Calculated properties

We ran r²SCAN+rVV10 on SiH3 adsorbed on the α-quartz SiO2 (0001) surface (9.7 geminal silanols nm⁻²) (intact molecule, surface coverage 0.70 nm^-2) and found that its surface distortion energy is 0.00 eV, its deformation energy of the adsorbate is 0.00 eV, its interaction energy of the deformed adsorbate and surface is -0.20 eV, its nonlocal dispersion component of E_ads is -0.12 eV, its ZPE change on adsorption is 0.03 eV and its highest adsorbate harmonic frequency is 2243 cm⁻¹.

When Zr(NMe2)4 adsorbed on bare NiAl(110) (intact molecule, surface coverage 1.08 nm^-2) is calculated with r²SCAN+rVV10, the surface distortion energy is 0.53 eV, the deformation energy of the adsorbate is 2.90 eV, the interaction energy of the deformed adsorbate and surface is -5.94 eV and the nonlocal dispersion component of E_ads is -1.08 eV.

When NH3 adsorbed at the bare (-111) face of monoclinic ZrO2 (intact molecule, surface coverage 0.75 nm^-2) is calculated with r²SCAN+rVV10, the surface distortion energy is 0.18 eV, the deformation energy of the adsorbate is 0.01 eV, the interaction energy of the deformed adsorbate and surface is -1.51 eV, the nonlocal dispersion component of E_ads is -0.15 eV, the ZPE change on adsorption is 0.12 eV and the highest adsorbate harmonic frequency is 3582 cm⁻¹.

We ran r²SCAN+rVV10 on SiMe3(OMe) adsorbed on bare β-Mo2N(001) (intact molecule, surface coverage 0.69 nm^-2) (remark: the surface is metastable, as it has a lower form) and found that its surface distortion energy is 0.10 eV, its deformation energy of the adsorbate is 0.17 eV, its interaction energy of the deformed adsorbate and surface is -1.56 eV and its nonlocal dispersion component of E_ads is -0.58 eV.

We ran r²SCAN+rVV10 on atomic chlorine on the bare TiC(100) surface (0.82/nm² coverage) and found that its surface distortion energy is 0.49 eV, its interaction energy of the deformed adsorbate and surface is -3.22 eV, its nonlocal dispersion component of E_ads is -0.12 eV, its ZPE change on adsorption is 0.03 eV and its highest adsorbate harmonic frequency is 343 cm⁻¹.

We ran r²SCAN+rVV10 on MoCl5 on clean InP(110) (intact molecule, surface coverage 0.68 nm^-2) (remark: partly dissociated, with a bond stretched by over 18%) and found that its surface distortion energy is 1.67 eV, its deformation energy of the adsorbate is 2.29 eV, its interaction energy of the deformed adsorbate and surface is -6.39 eV, its nonlocal dispersion component of E_ads is -0.53 eV, its ZPE change on adsorption is 0.00 eV and its highest adsorbate harmonic frequency is 387 cm⁻¹.

When Et2O adsorbed on bare Cu(111) (intact molecule, surface coverage 1.14 nm^-2) is calculated with r²SCAN+rVV10, the surface distortion energy is 0.05 eV, the deformation energy of the adsorbate is 0.14 eV, the interaction energy of the deformed adsorbate and surface is -0.91 eV and the nonlocal dispersion component of E_ads is -0.43 eV.

When atomic N adsorbed on Si(111), with one CH3 on each top Si atom (0.87/nm² coverage) is calculated with r²SCAN+rVV10 (remark: a bond of the surface opens), the surface distortion energy is 2.66 eV, the interaction energy of the deformed adsorbate and surface is -6.47 eV, the nonlocal dispersion component of E_ads is -0.10 eV, the ZPE change on adsorption is 0.11 eV and the highest adsorbate harmonic frequency is 909 cm⁻¹.

When atomic Cl adsorbed on TiN(111), with a full layer of F in the places of the next N (1.08/nm² coverage) is calculated with r²SCAN+rVV10 (remark: an idealized termination; a bond of the surface opens), the surface distortion energy is 2.50 eV, the interaction energy of the deformed adsorbate and surface is -5.36 eV, the nonlocal dispersion component of E_ads is -0.23 eV, the ZPE change on adsorption is 0.04 eV and the highest adsorbate harmonic frequency is 336 cm⁻¹.

We ran r²SCAN+rVV10 on CoCp2 adsorbed on amorphous HfO2 with 6.7 OH per nm² (intact molecule, surface coverage 0.84 nm^-2) (remark: one small patch, and a learned potential made the glass) and found that its surface distortion energy is 0.04 eV, its deformation energy of the adsorbate is 0.03 eV, its interaction energy of the deformed adsorbate and surface is -1.09 eV and its nonlocal dispersion component of E_ads is -0.62 eV.

When GaMe3 adsorbed on bare rutile SnO2(110) (intact molecule, surface coverage 0.78 nm^-2) is calculated with r²SCAN+rVV10 (remark: at best metastable, as a reacted form is lower in r2SCAN+rVV10), the surface distortion energy is 0.14 eV, the deformation energy of the adsorbate is 0.28 eV, the interaction energy of the deformed adsorbate and surface is -1.67 eV and the nonlocal dispersion component of E_ads is -0.41 eV.

We ran r²SCAN+rVV10 on SiMe3(NMe2) adsorbed on chlorinated rutile TiO2(110), with 2.6 terminal Cl and 2.6 bridging Cl per nm² (intact molecule, surface coverage 0.87 nm^-2) (remark: the gap nearly closes, so it's sensitive to the cell and method) and found that its surface distortion energy is 0.11 eV, its deformation energy of the adsorbate is 0.07 eV, its interaction energy of the deformed adsorbate and surface is -1.04 eV and its nonlocal dispersion component of E_ads is -0.51 eV.

We ran r²SCAN+rVV10 on H2 on the bare In2O3(111) surface, bixbyite structure (intact molecule, surface coverage 0.56 nm^-2) and found that its surface distortion energy is 0.00 eV, its deformation energy of the adsorbate is 0.00 eV, its interaction energy of the deformed adsorbate and surface is -0.14 eV, its nonlocal dispersion component of E_ads is -0.05 eV, its ZPE change on adsorption is 0.07 eV and its highest adsorbate harmonic frequency is 4292 cm⁻¹.

When atomic N adsorbed on bare α-Al2O3(0001) (0.73/nm² coverage) is calculated with r²SCAN+rVV10, the surface distortion energy is 0.82 eV, the interaction energy of the deformed adsorbate and surface is -1.81 eV, the nonlocal dispersion component of E_ads is -0.09 eV, the ZPE change on adsorption is 0.08 eV and the highest adsorbate harmonic frequency is 867 cm⁻¹.

When ZrCl4 on the GaN(0001) surface with 3/4 ML NH2 and 1/4 ML NH3 on the top Ga atoms (intact molecule, surface coverage 0.95 nm^-2) is calculated with r²SCAN+rVV10 (remark: the slab has an unscreened polarization field), the surface distortion energy is 2.45 eV, the deformation energy of the adsorbate is 3.24 eV, the interaction energy of the deformed adsorbate and surface is -7.38 eV, the nonlocal dispersion component of E_ads is -0.57 eV, the ZPE change on adsorption is 0.03 eV and the highest adsorbate harmonic frequency is 313 cm⁻¹.

When BuPO3H2 adsorbed on bare Cu2O(111) (intact molecule, surface coverage 0.81 nm^-2) is calculated with r²SCAN+rVV10, the surface distortion energy is 0.57 eV, the deformation energy of the adsorbate is 0.46 eV, the interaction energy of the deformed adsorbate and surface is -3.51 eV and the nonlocal dispersion component of E_ads is -0.50 eV.